Computed values

| Formula | Space group | Case | Method | Closest separation of the Be atom pair [Å] |
|---|---|---|---|---|
| BeZn₈Te₉ | Cm, monoclinic | close pair | HSE06 | 4.216 |